First-principles data

the reaction SiCl3I* → SiCl3* + I* on Si-terminated C54-TiSi2(111) precovered with 8.8 Si per nm², 1.36 nm² cell by RPBE//rev-vdW-DF2 (remark: it binds differently on the clean surface) -> TS energy shift, covered minus clean surface, gas-referenced 0.34 eV
thermal ALD of PtSi on Si-terminated PtSi(011) (axes b < a < c) from Pt(CH3)3Cp, then SiH4, doses: 10 Pa for 2 s then 100 Pa for 10 s, with 5 s purges by a mean-field microkinetic model on optB88-vdW//rev-vdW-DF2 (worse than guessing on published processes) (remark: this model missed its lab check; the model has no sink for the precursor's carbon, so any that stays limits growth; saturation is unsure, as dense layers rebuild the surface; no growth of PtSi, with solid C favoured; that may be false, as this functional puts deposition too far uphill; not yet steady) -> net Pt deposition per ALD cycle at 300 °C 0.0081 atoms/nm², net Si deposition per ALD cycle at 300 °C 0.0081 atoms/nm², net Pt deposition per ALD cycle at 400 °C 0.0071 atoms/nm², net Si deposition per ALD cycle at 400 °C 0.0071 atoms/nm²
amorphous Ga-Zn oxide (Ga:Zn = 2:1), O atom (bonded to 3 Ga at 1.86 to 1.92 Å) (the highest in coupling of 3 such), defect-free, quenched sample 1 by LAK on r2SCAN geometries (remark: such values missed their lab check; a learned potential made the glass) -> ¹⁷O C_Q 5.92 MHz
alpha-quartz SiO2 in P3221, interstitial Fe, in the lowest form on its migration path by r²SCAN (remark: the supercell may bias an open shell's anisotropy; not checked against measurements) -> algebraically smallest eigenvalue of P_ij, the elastic dipole tensor, in the +1 charge state with E_F at the valence-band edge (positive if the crystal expands) 1.0 eV, second-largest principal value of the elastic dipole tensor P_ij at q = +1 with the Fermi level at the valence band edge (positive sign for expansion) 1.5 eV, largest elastic dipole eigenvalue at charge +1, Fermi energy at the valence-band maximum (positive if the lattice expands) 5.4 eV